* bare Rh(111), surface Rh atom (bonded to H and 9 Rh, and to C of the adsorbate; 0.1 Å above the adsorbate-free surface's top heavy atom) beside intact adsorbed CH2, coverage 1.01 per nm²: PBEsol ΔSCF on r²SCAN+rVV10 geometries (remark: at best metastable, as a reacted form is lower) Rh 3d5/2 core-electron binding energy (CEBE) from E<sub>F</sub> on a scale anchored to one measured line 307.11 eV, Rh 3d5/2 binding energy shift relative to the substrate peak -0.11 eV